Simulation summary

monoclinic BiCdSe<sub>2</sub>I (C2/m) | optB86b-vdW | E<sub>form</sub>: -0.47 eV/atom
ilmenite-type MgSnO<sub>3</sub> (R-3) | HSE | calculated E<sub>g</sub> (direct): 4.77 eV
tetragonal Tl<sub>2</sub>HgSnS<sub>4</sub> (thallium mercury tin sulfide) (I-42m) | DD-RSH-CAM with spin-orbit coupling | calculated band gap: 1.43 eV
tetragonal Mn<sub>2</sub>N (manganese nitride) (P4<sub>2</sub>/mnm) | r²SCAN | maximum local moment m<sub>max</sub>: 3.23 Bohr magnetons | J<sub>s</sub>: 0.00 T | absolute spin polarisation at the Fermi level: 0.0 % | energy by which FM order is favored over the best competing order: -237 meV per magnetic atom [experiment: Mn2N (orthorhombic, Pbcn): ordered moment = 1.6 μB (for Mn, 120 K)]
double perovskite Ba<sub>2</sub>InTaO<sub>6</sub> | an estimate of Eu²⁺'s light (r2SCAN+U ΔSCF and a learned potential's force constants, scaled to measurement) | estimated Eu²⁺ 5d–4f emission energy: 3.14 eV
Na2MoO4 (Fd-3m) | evGW0 | calculated band gap: 7.73 eV [experiment: optical gap = 4.57 eV (absorption edge from [F(R)hv]^2 plot, UV-Vis diffuse reflectance)]
hexagonal RbTiBr<sub>3</sub> (rubidium titanium bromide) (P6<sub>3</sub>/mmc) | r2SCAN+rVV10 | E<sub>form</sub>: -1.66 eV/atom
orthorhombic BeAlAsTe (Pmn2<sub>1</sub>) | r2SCAN+rVV10 | V/N: 22.6 Å^3/atom